GaAlAg2SSe3 in P1; HSE; energy relative to the composition-weighted average of Ag2Al2SSe3 and Ag2Ga2SSe3 in their C2 forms 1.127 meV atom⁻¹